Calculated properties

Q: What does r²SCAN give for monoclinic Mg₄Zn₃O₇ (space group C2/m)?
A: The V/N is 9.5 Å3/atom.